Simulation summary

| crystal | case | functional | remark | relative energy of the initial state (zero: separated neutral site and NH₃ gas molecule) [eV] | relative energy of the final state (zero: separated neutral site and NH₃ gas molecule) [eV] |
|---|---|---|---|---|---|
| O vacancy near the interface of the (001) face of monoclinic HfO₂ on amorphous SiO₂ | 2.2 Å into the amorphous SiO2 from interface 1, total charge 0, reaction: among the atoms of Si-Si + NH3, a step that breaks Si-Si and N-H and forms Hf-O, Hf-N, Hf-O, Si-O and Si-H | HSE06 | one path at one site in one model; not checked against measurements | -0.22 | -2.48 |